DFT results

crystal & space group & system & functional & remark & result \\
\hline
NbTaV & Imma & - & r²SCAN & - & density of states within about 0.4 eV of the Fermi level 1.182 states/eV per atom; highest zone-centre vibration of the computed cell 329.6 cm⁻¹; energy of mixing from NbV2 and NbTa2 in the Fd-3m structure 8.714 meV/atom \\
Mg$_{5}$CdZn$_{4}$Sn$_{2}$ & I4/mmm & (001) biaxial strain, ε$_{∥}$ = +2.4%, ε$_{⊥}$ = 0 & GGA-PBEsol & - & density of states within about 0.4 eV of the Fermi level 0.358 states/eV per atom; energy relative to the unstrained cell 7.458 meV/atom; mean in-plane stress, positive in tension 2.434 GPa \\
HfTi$_{5}$In$_{2}$ & Cmmm & - & r²SCAN & doubtful: the average over energy may be far from the value at the Fermi level itself, and can even change the other way & density of states within about 0.4 eV of the Fermi level 0.993 states/eV per atom \\
TiNb$_{2}$N$_{3}$ & P6$_{3}$/mmc & - & HSE & - & density of states within about 0.4 eV of the Fermi level 0.268 states/eV per atom \\
HfNb$_{3}$S$_{8}$ & C2/m & - & r²SCAN & - & density of states within about 0.4 eV of the Fermi level 0.491 states/eV per atom \\
ScZrFeCo & P4mm & - & GGA-PBEsol & - & density of states within about 0.4 eV of the Fermi level 0.577 states/eV per atom; highest zone-centre vibration of the computed cell 306.0 cm⁻¹ \\
Sr2MoWO6 & P-1 & - & HISS & doubtful: this method may have relaxed the cell to another structure than the given one & density of states within about 0.4 eV of the Fermi level 0.162 states/eV per atom \\
TaCrCoPt & P2/m & - & GGA-PBEsol & - & density of states within about 0.4 eV of the Fermi level 0.965 states/eV per atom; spin polarisation near the Fermi level 9.88 % \\
Sr$_{5}$CaAg$_{4}$In$_{2}$ & C2/m & - & r²SCAN & - & density of states within about 0.4 eV of the Fermi level 0.581 states/eV per atom \\
Nb$_{2}$WAl & P4/mmm & - & optB88-vdW & - & density of states within about 0.4 eV of the Fermi level 0.766 states/eV per atom \\
Ta$_{3}$CrMo$_{2}$Co$_{3}$Pt$_{3}$ & P-1 & - & HSE & doubtful: it relaxed to a cell whose proportions differ from the given one's by over 8% & density of states within about 0.4 eV of the Fermi level 0.493 states/eV per atom; spin polarisation near the Fermi level 1.43 %; largest spin moment on one atom 3.462 μB \\
ScCu2O4 & I41/a & - & vdW-DF2 & - & density of states within about 0.4 eV of the Fermi level 0.491 states/eV per atom; largest spin moment on one atom 0.001 μB \\
Rh$_{3}$Pt$_{3}$Au$_{2}$Zn$_{4}$ & I4/mmm & under uniaxial strain of -2.4% in the [001] direction & r²SCAN+SOC & - & density of states within about 0.4 eV of the Fermi level 0.650 states/eV per atom \\
Ti$_{2}$W$_{4}$CN$_{5}$ & P3m1 & - & rev-vdW-DF2 & - & density of states within about 0.4 eV of the Fermi level 0.437 states/eV per atom \\
TiNbWAl & I4/mmm & - & SCAN & - & density of states within about 0.4 eV of the Fermi level 0.572 states/eV per atom \\
Mn$_{2}$FeCoNi$_{8}$ & Fmmm & - & AM05 & not the ground state & density of states within about 0.4 eV of the Fermi level 1.419 states/eV per atom; spin polarisation near the Fermi level -14.71 %; largest spin moment on one atom 2.987 μB \\
Y$_{2}$MnV$_{3}$Al$_{4}$C$_{2}$ & Fmmm & - & AM05 & not the ground state & density of states within about 0.4 eV of the Fermi level 0.671 states/eV per atom; spin polarisation near the Fermi level -0.06 %; largest spin moment on one atom 1.673 μB \\
BaZn$_{2}$AlSi & Fmm2 & - & HSE & - & density of states within about 0.4 eV of the Fermi level 0.254 states/eV per atom; highest zone-centre vibration of the computed cell 331.8 cm⁻¹ \\
Pt$_{4}$Ni & I4/m & - & MS-B86bl & - & density of states within about 0.4 eV of the Fermi level 1.319 states/eV per atom; spin polarisation near the Fermi level -22.43 %; largest spin moment on one atom 0.950 μB \\
Ba$_{2}$In$_{3}$Si & Amm2 & - & vdW-DF2 & - & density of states within about 0.4 eV of the Fermi level 0.718 states/eV per atom \\
Y$_{4}$Ti$_{4}$Ga$_{3}$Ge & I4mm & keeping the Y$_{4}$Ti$_{4}$Si$_{3}$Ge lattice & r²SCAN & - & density of states within about 0.4 eV of the Fermi level 1.053 states/eV per atom \\
ZnPbBiSb & Cc & - & vdW-DF-C09 & - & density of states within about 0.4 eV of the Fermi level 0.229 states/eV per atom \\
tricopper germanide (Cu$_{3}$Ge) & P4/mmm & keeping the Pd$_{3}$Ge lattice & vdW-DF-cx & - & density of states within about 0.4 eV of the Fermi level 0.351 states/eV per atom \\
Ba$_{3}$Fe$_{2}$PbO$_{9}$ & P-3m1 & - & r²SCAN+rVV10 & not the ground state & density of states within about 0.4 eV of the Fermi level 0.106 states/eV per atom; spin polarisation near the Fermi level 78.55 %; largest spin moment on one atom 3.363 μB \\